## monoclinic Cs₃NiCl₅ in C2/m, transition: Néel
PBE force theorem, mean field results
mean-field Néel temperature by the force theorem: 88 K